{"compound": "Hf2Au", "space_group": "I4/mmm", "system": "on the lattice of Hf2Cu", "method": "GGA-PBEsol", "remark": "without LO-TO splitting", "highest optical phonon frequency at Γ [1/cm]": 193}